First-principles data

With MACE-MPA-0 (machine-learned potential), we obtain for Ni2RuW [No. 139] a bulk modulus B of 283 GPa.

Calculations on Se_{Br} in Br2CaClNa [No. 63] (1-in-12 replacement) with WC yield a total spin moment m_s of the cell of 1 Bohr magnetons and a largest local spin magnetic moment μ_spin of 0.747 Bohr magnetons.

Calculations on the (101) surface of HfSiTi [No. 129] (d_slab = 9.9 Å) with r2SCAN+SOC yield a work function Φ of 3.15 eV.

Calculations on AgCa3Pd2 [No. 123] with PET-OMat-S (machine-learned potential) yield an atomic volume of 23.4 Å^3/atom.

Calculations on Cl_{S} (next to 2 Hf and 1 Zr) in a sheet of HfS6TiZr (5.56% Cl-doped) with HSEsol (remark: doubtful: the k-mesh, or the interpolation on it, may be too coarse) yield an ionization potential (IP) of 5.87 eV.

With vdW-DF2, we obtain for CuSc2Y [No. 63] (remark: doubtful: it includes the strain energy of another functional's geometry) a ΔH_f of -0.12 eV/atom.

Calculations on N4V3W3 [No. 99] with DFT-LDA yield a DOS near E_F (about ±0.4 eV) of 0.499 states/eV per atom.

With BEEF-vdW, we obtain for the (100) surface of YScSn [P4/nmm] (10.9 Å film) a DOS near E_F (about ±0.2 eV) of 1.282 states/eV per atom.

Calculations on the (100) surface of KNa2P [No. 59] (d_slab = 19.6 Å) with HSE yield an ionization potential (IP) of 3.46 eV.

With HSE, we obtain for AgAl2F10Tl3 [No. 25] a calculated band-gap energy of 5.36 eV.

With GGA-PBEsol, we obtain for Pt_{Ag} in AgIrMo5Ti [No. 25] (1-in-4 replacement) a substitution energy E_sub of -2.08 eV.

With HISS, we obtain for the (100) surface of GeMgSr [No. 62] (d_slab = 11.6 Å) a calculated band-gap energy of 0.00 eV.